DFT results

formula & symmetry & case & theory & remark & result \\
\hline
Mo3Si & Pm-3n & Sb migration by the vacancy mechanism, on Mo's site, paired with a vacancy of Mo & r2SCAN & not checked against measurements; an upper bound; activation energies built on it missed their lab check & migration energy for three-dimensional diffusion 2.98 eV; energy of the highest solute–vacancy exchange transition state above the lowest-energy solute–vacancy pair 2.88 eV \\
MoC & P-6m2 & vacancy-assisted Rh migration, on the Mo sublattice, in a pair with one Mo vacancy & RPBE on r2SCAN geometries & not checked against measurements; activation energies built on it missed their lab check & barrier to migration parallel to the (001) plane 3.19 eV; E_m (3D), upper bound 3.33 eV; energy of the highest solute–vacancy exchange transition state above the lowest-energy solute–vacancy pair 3.19 eV \\
IrSi & Pnma & vacancy-assisted Ti migration, Ir-site species + V_Ir pair, cell setting with b < a < c & PBEsol on r2SCAN geometries & not checked against measurements; an upper bound; activation energies built on it missed their lab check & migration energy along [010] 3.31 eV; upper bound on the migration barrier within the (001) plane 3.38 eV; E_m (3D), upper bound 3.81 eV; energy of the highest solute–vacancy exchange transition state above the lowest-energy solute–vacancy pair 2.84 eV \\
diffusion of the pair of substitutional Ti and a vacancy on Ru sites along the Σ3 (112)[1-10] symmetric tilt grain boundary in CsCl-type RuAl & - & - & PBEsol & not checked against measurements; the defect's lowest form includes an antisite, and might come apart & migration energy along [1-10] 2.89 eV; migration energy along [11-1] 3.81 eV \\
MoN & Pnma & V migration by the interstitial mechanism, axes b < c < a & optB86b-vdW on r2SCAN geometries & not checked against measurements; the perfect host can distort, which makes this less sure & migration energy along [010] 2.93 eV; barrier to migration parallel to the (001) plane 3.13 eV; migration energy for three-dimensional diffusion 3.34 eV; transition-state solution energy of V, highest saddle, vs. elemental bulk V 7.58 eV \\
diffusion of the pair of substitutional Mg and a vacancy on Ti sites along the (011) twin boundary in C54 TiSi2 & - & with a the shortest axis and c the longest & r2SCAN & not checked against measurements & migration energy along [100] 4.14 eV; migration energy along [01-1] 2.94 eV; lowest-direction migration energy relative to bulk -1.06 eV; migration barrier in the easiest direction minus the bulk's, plus the segregation energy -2.31 eV \\
V2N & P-31m & vacancy-assisted Cd migration, on the V sublattice, in a pair with one V vacancy & RPBE on r2SCAN geometries & not checked against measurements; activation energies built on it missed their lab check & migration energy for three-dimensional diffusion 2.77 eV; energy of the highest solute–vacancy exchange transition state above the lowest-energy solute–vacancy pair 1.16 eV \\
WSi2 & I4/mmm & Rh migration by the vacancy mechanism, on W's site, paired with a vacancy of W & optB86b-vdW on r2SCAN geometries & not checked against measurements; an upper bound; activation energies built on it missed their lab check & barrier to migration parallel to the (001) plane 6.37 eV; E_m (3D), upper bound 7.30 eV; energy of the highest solute–vacancy exchange transition state above the lowest-energy solute–vacancy pair 5.18 eV \\
diffusion of the interstitial N along the coincidence interface of tetragonal MoSi2(110) with Ti-terminated TiN(111) & - & 4:9 lattice match, 0.1° rotation, strains of 0.9% and 0.6% in TiN & PBEsol & the same calculation in r2SCAN missed its lab check; an idealized interface & migration energy along [-111] 1.93 eV; in-plane migration barrier perpendicular to [-111] 1.93 eV; lowest-direction migration energy relative to bulk 0.99 eV; migration barrier in the easiest direction minus the bulk's, plus the segregation energy -2.50 eV \\
TaN & P-62m & Cd migration by the vacancy mechanism, on Ta's site, paired with a vacancy of Ta & r2SCAN & not checked against measurements; activation energies built on it missed their lab check & barrier to migration parallel to the (001) plane 4.50 eV; E_m (3D), upper bound 4.97 eV; energy of the highest solute–vacancy exchange transition state above the lowest-energy solute–vacancy pair 0.99 eV \\
diffusion of the pair of substitutional Cl and a vacancy on Sc sites along the Σ5 (210)[001] symmetric tilt grain boundary in L12 Al3Sc & - & - & r2SCAN & not checked against measurements; a path might leave an antisite behind; may depend on the cell's width; a lower path may exist & migration energy along [1-20] 2.44 eV; lowest-direction migration energy relative to bulk -0.55 eV; migration barrier in the easiest direction minus the bulk's, plus the segregation energy -2.46 eV \\
diffusion of the pair of substitutional Si and a vacancy on Rh sites along the Σ5 (310)[001] symmetric tilt grain boundary in CsCl-type RhAl & - & - & r2SCAN & not checked against measurements; a path might leave an antisite behind & migration energy along [1-30] 4.85 eV; lowest-direction migration energy relative to bulk -1.87 eV; migration barrier in the easiest direction minus the bulk's, plus the segregation energy -4.49 eV \\
TiAl3 & I4/mmm & vacancy-assisted Os migration, begun from Os on an Al site and an Al vacancy, lowest pair configuration with Os relocated to an Ti site & optB86b-vdW on r2SCAN geometries & not checked against measurements; activation energies built on it missed their lab check & barrier to migration parallel to the (001) plane 1.48 eV; E_m (3D), upper bound 1.86 eV; energy of the highest solute–vacancy exchange transition state above the lowest-energy solute–vacancy pair 1.48 eV \\
TiSi & Pnma & interstitial Sb (Sb_i) diffusion, lattice constants b < c < a & PBEsol on r2SCAN geometries & not checked against measurements & migration energy along [100] 2.13 eV; migration energy for three-dimensional diffusion 3.07 eV; transition-state solution energy of Sb, highest saddle, vs. elemental bulk Sb 7.67 eV; ΔE (true interstitial − most stable form, on a host atom's site) 2.41 eV; interstitial migration energy E_m along a path that never takes a substitutional site 0.66 eV \\
TiB2 & P6/mmm & vacancy-assisted Cd migration, on the Ti sublattice, in a pair with one Ti vacancy & optB86b-vdW on r2SCAN geometries & not checked against measurements; activation energies built on it missed their lab check & barrier to migration parallel to the (001) plane 5.36 eV; E_m (3D), upper bound 8.64 eV; energy of the highest solute–vacancy exchange transition state above the lowest-energy solute–vacancy pair 1.10 eV \\
diffusion of the O interstitial or interstitialcy along the Σ5 (210)[001] symmetric tilt grain boundary in rock-salt TiN & - & - & r2SCAN & not checked against measurements & migration energy along [001] 0.69 eV; migration energy along [1-20] 3.27 eV; lowest-direction migration energy relative to bulk -0.37 eV; migration barrier in the easiest direction minus the bulk's, plus the segregation energy -5.79 eV \\
IrAl & Pm-3m & vacancy-assisted Zn migration, on the Ir sublattice, in a pair with one Ir vacancy & r2SCAN & not checked against measurements; the ideal crystal is unstable in this method; an upper bound; activation energies built on it missed their lab check & migration energy for three-dimensional diffusion 4.91 eV; energy of the highest solute–vacancy exchange transition state above the lowest-energy solute–vacancy pair 1.14 eV \\
diffusion of the pair of substitutional Nb and a vacancy on Ni sites along the Σ5 (310)[001] symmetric tilt grain boundary in CsCl-type NiAl & - & - & PBEsol & not checked against measurements; a lower path may exist & migration energy along [001] 2.17 eV; migration energy along [1-30] 4.64 eV; lowest-direction migration energy relative to bulk -0.44 eV; migration barrier in the easiest direction minus the bulk's, plus the segregation energy -2.65 eV \\
diffusion of the interstitial N along the coincidence interface of tetragonal WSi2(110) with Ti-terminated TiN(111) & - & 4:9 lattice match, 0.2° rotation, strains of 1.2% and 0.4% in TiN & r2SCAN & this method missed its lab check; an idealized interface & migration energy along [-111] 2.09 eV; in-plane migration barrier perpendicular to [-111] 2.09 eV; lowest-direction migration energy relative to bulk 1.20 eV; migration barrier in the easiest direction minus the bulk's, plus the segregation energy -2.68 eV \\
diffusion of the interstitial H along the Σ5 (001) twist grain boundary in diamond-cubic Si & - & charge -1 & HSE06 & not checked against measurements; no finite-size charge correction & migration energy along [310] 0.79 eV \\
RuTi & Pm-3m & vacancy-assisted Ni migration, on the Ru sublattice, in a pair with one Ru vacancy & PBEsol on r2SCAN geometries & not checked against measurements; an upper bound; activation energies built on it missed their lab check & migration energy for three-dimensional diffusion 3.99 eV; energy of the highest solute–vacancy exchange transition state above the lowest-energy solute–vacancy pair 3.36 eV \\
A-La2O3 & - & interstitial Ta (Ta_i) diffusion, path: the lowest for long-range travel within one plane, charge +2 & HSE06 & not checked against measurements & migration barrier 2.32 eV \\
ZrN & Fm-3m & Pd migration by the interstitial mechanism & PBEsol on r2SCAN geometries & not checked against measurements & migration energy for three-dimensional diffusion 0.67 eV; transition-state solution energy of Pd, highest saddle, vs. elemental bulk Pd 9.04 eV; ΔE (true interstitial − most stable form, on a host atom's site) 0.56 eV; interstitial migration energy E_m along a path that never takes a substitutional site 0.14 eV \\
Ti2AlN & P63/mmc & vacancy-assisted Pt migration, on the Al sublattice, in a pair with one Al vacancy & RPBE on r2SCAN geometries & not checked against measurements; activation energies built on it missed their lab check & barrier to migration parallel to the (001) plane 0.79 eV; energy of the highest solute–vacancy exchange transition state above the lowest-energy solute–vacancy pair 0.69 eV \\
Ni2Al3 & P-3m1 & vacancy-assisted Sb migration, on the Al sublattice, in a pair with one Al vacancy & RPBE on r2SCAN geometries & not checked against measurements; an upper bound; activation energies built on it missed their lab check & barrier to migration parallel to the (001) plane 1.27 eV; E_m (3D), upper bound 1.76 eV; energy of the highest solute–vacancy exchange transition state above the lowest-energy solute–vacancy pair 1.01 eV \\
IrO2 & P42/mnm & interstitial In (In_i) diffusion & PBEsol on r2SCAN geometries & not checked against measurements; a structure wasn't relaxed in its final electronic state; too small to resolve in some methods & migration energy along [001] 0.01 eV; migration energy for three-dimensional diffusion 1.31 eV \\
diffusion of the pair of substitutional S and a vacancy on Si sites along the Σ11 (113)[1-10] symmetric tilt grain boundary in fluorite CoSi2 & - & - & RPBE & not checked against measurements; a lower path may exist & migration energy along [1-10] 1.53 eV; migration energy along [33-2] 2.10 eV; lowest-direction migration energy relative to bulk -0.20 eV; migration barrier in the easiest direction minus the bulk's, plus the segregation energy -1.53 eV \\
Ni2Si & Pnma & interstitial Mn (Mn_i) diffusion, cell setting with b < a < c & RPBE on r2SCAN geometries & not checked against measurements & migration energy along [010] 0.80 eV; migration energy for three-dimensional diffusion 0.91 eV; transition-state solution energy of Mn, highest saddle, vs. elemental bulk Mn 3.92 eV \\
Ru2Al3 & I4/mmm & Ge migration by the vacancy mechanism, starting from Ge on Ru's site and a vacancy of Ru, whose lowest pair has Ge moved to Al's site & optB86b-vdW on r2SCAN geometries & not checked against measurements; an upper bound; activation energies built on it missed their lab check & barrier to migration parallel to the (001) plane 3.26 eV; E_m (3D), upper bound 5.92 eV; energy of the highest solute–vacancy exchange transition state above the lowest-energy solute–vacancy pair 2.21 eV \\
Pd2Si & P-62m & vacancy-assisted Zn migration, on the Pd sublattice, in a pair with one Pd vacancy & RPBE on r2SCAN geometries & not checked against measurements; activation energies built on it missed their lab check & barrier to migration parallel to the (001) plane 0.96 eV; E_m (3D), upper bound 1.20 eV; energy of the highest solute–vacancy exchange transition state above the lowest-energy solute–vacancy pair 0.18 eV \\
HfC & Fm-3m & vacancy-assisted Al migration, on the C sublattice, in a pair with one C vacancy & PBEsol on r2SCAN geometries & not checked against measurements; activation energies built on it missed their lab check & migration energy for three-dimensional diffusion 2.91 eV; energy of the highest solute–vacancy exchange transition state above the lowest-energy solute–vacancy pair 1.68 eV \\
cubic Y2O3 & Ia-3 & interstitial Pd (Pd_i) diffusion, path: the lowest for long-range travel, charge 0 & PBEsol & not checked against measurements & migration barrier 0.58 eV \\